Simulation summary

B3LYP-D4/C-PCM with 12 explicit outer waters run on aqueous [Sb(C5H7O2)(OH)2], seesaw, singlet, ligand bound by 2 carbonyl O; ligand, in any protonation state: acetylacetonate finished: mean bond length from Sb to the ligand's carbonyl O = 2.250 Å, mean antimony–oxygen distance for coordinated OH⁻ = 2.034 Å, nHB donated to outer-shell waters = 2, number of hydrogen bonds accepted from outer-sphere water molecules = 5